Computed values

CsCuS in Cmcm, neutral Cs vacancy, 36-atom cell, from the pure elements by r2SCAN -> formation energy 2.79 eV
LaYSc2O6 in Pmn21, neutral O vacancy (site 4 of 4), 40-atom cell, from the pure elements by r2SCAN+D3(BJ) -> formation energy 7.11 eV
P2ScZr in R-3m, neutral interstitial N, 52-atom cell, from the pure elements by PET-MAD-S 1.6 (machine-learned potential) -> formation energy 0.90 eV
In3Al4P2As5 in Cm, neutral Al vacancy (site 1 of 4), 42-atom cell, from the pure elements by LDA (remark: doubtful: it includes the strain energy of another functional's geometry) -> formation energy 4.42 eV
PtRhSi2Y in I-4m2, neutral interstitial Rh, 25-atom cell, from the pure elements by r2SCAN -> formation energy 1.78 eV
CdK2N12 in C2/m, neutral K vacancy, 45-atom cell, from the pure elements by PBEsol -> formation energy 4.11 eV
C2N2NbTi3 in Cmmm, neutral C vacancy, 32-atom cell, from the pure elements by PBEsol -> formation energy 0.53 eV
ScCoCuSn in F-43m, neutral Co vacancy, 32-atom cell, from the pure elements by TPSS (remark: doubtful: it includes the strain energy of another functional's geometry) -> formation energy 0.05 eV
CdSe6Sn5 in C2/m, neutral Se vacancy (site 1 of 2), 36-atom cell, from the pure elements by HSE06 -> formation energy 1.53 eV
HfNbTi3C5 in I4mm, neutral Ti vacancy (site 2 of 3), 50-atom cell, from the pure elements by r2SCAN+D3(BJ) (remark: doubtful: the cell's symmetry or starting geometry may have kept it from a lower structure) -> formation energy 9.08 eV
Mg2Pt5Sb in Pbam, neutral Mg-on-Sb antisite, 32-atom cell, from the pure elements by LDA (remark: doubtful: it includes the strain energy of another functional's geometry) -> formation energy -1.18 eV
AlNb6W in Pm-3, neutral Nb-on-W antisite, 32-atom cell, from the pure elements by OFR2 (remark: doubtful: it includes the strain energy of another functional's geometry) -> formation energy 0.14 eV
TiVInC in P63mc, neutral Ti interstitial, 32-atom cell, from the pure elements by r2SCAN -> formation energy 5.53 eV
caesium octahydrotriborate in Cmcm, neutral B vacancy (5-fold site), 72-atom cell, from the pure elements by PBEsol (remark: doubtful: a label or description may not fit the structure that was computed) -> formation energy 2.37 eV
Rh3Ni3Cu2Al8 in P4/mmm, neutral Cu-on-Rh antisite (site 1 of 3), 32-atom cell, from the pure elements by SevenNet-0 (machine-learned potential) -> formation energy 1.72 eV
Pt2Se8SnTi in C2/m, neutral Pt-on-Se antisite (site 3 of 4), 24-atom cell, from the pure elements by PET-OMat-S (machine-learned potential) (remark: doubtful: it includes the strain energy of another functional's geometry) -> formation energy 1.18 eV